At the PBEsol level, a 3-atom Sn nanocluster on β-Si₃N₄(10-10) whose surface holds 4.5 NH₂ and 4.5 NH per nm² (lowest-energy isomer identified, without surface reaction) (remark: the same calculation in r2SCAN+rVV10 missed its lab check; may include a change of the surface itself; the program warned about an electronic state) shows a cohesive energy per atom of the adsorbed cluster, including its bonding to the surface, vs. free atoms (positive = bound) of 2.38 eV.
At the rev-vdW-DF2 level, Ni2 cluster adsorbed on monolayer MoTe₂ (lowest-energy isomer identified, without surface reaction) (remark: the same calculation in r2SCAN+rVV10 missed its lab check; an atom lies within the surface; rests on an intact structure that is metastable against reacting with the surface; the program warned about an electronic state) shows a cohesive energy per atom of the adsorbed cluster, including its bonding to the surface, vs. free atoms (positive = bound) of 3.65 eV.
At the PBEsol level, cluster of 5 Nb atoms on Al(111) (lowest-energy isomer identified, without surface reaction) (remark: the same calculation in r2SCAN+rVV10 missed its lab check; rests on an intact structure that is metastable against reacting with the surface; the program warned about an electronic state) shows a cohesive energy per atom of the adsorbed cluster, including its bonding to the surface, vs. free atoms (positive = bound) of 6.17 eV.
According to r2SCAN+rVV10, a 4-atom Sn cluster on TiN(111) capped by 1 ML F occupying the N sites of the following layer (lowest-energy isomer identified, without surface reaction) (remark: this method missed its lab check; an idealized termination) has a cohesive energy per atom of the adsorbed cluster, including its bonding to the surface, vs. free atoms (positive = bound) of 2.44 eV and a fragmentation energy, N → 2 + 2 atoms, both fragments adsorbed of 3.98 eV.